Calculated properties

Q: What does TASK give for a Si vacancy near the interface of SiO2 on Si(001) (model 3) (8.8 Å into the Si from interface 2, at a site bonded to 4 Si) (remark: one site in one model; a nearby site is lower; a lower state of another sort isn't counted; the defect moves or rebonds away from this site; the carrier is trapped on other atoms nearby; the same calculation in HSE06 missed its lab check)?
A: The effective electron correlation energy, U_eff, of the defect in charge state -1 is 0.39 eV.